Simulation summary

- NiTi (P-3, #147), +1% biaxial strain in the (0001) plane: PBEsol electronic density of states near the Fermi level (within about 0.4 eV) 1.216 states/eV per atom, elastic strain energy 1.328 meV/atom, avg. in-plane stress (+ = tension) 1.701 GPa
- Sc3In3Sb2Se4 (P-1, #2): PBEsol electronic density of states near the Fermi level (within about 0.4 eV) 0.233 states/eV per atom
- InSb (Cmcm, #63), +2% biaxial strain in the (100) plane, other dimensions held: LAK electronic density of states near the Fermi level (within about 0.4 eV) 0.378 states/eV per atom
- Zr6TiV3Ag2 (I4mm): PBEsol (remark: doubtful) electronic density of states near the Fermi level (within about 0.4 eV) 1.249 states/eV per atom, spin polarization near EF -2.43 %, highest spin moment of any atom 1.283 μB